Computed values

gaseous CCl2BrI⁻, doublet, anion of: bromodichloroiodomethane by ωB97X-D3(BJ) => θ_Cl-C-I 108 deg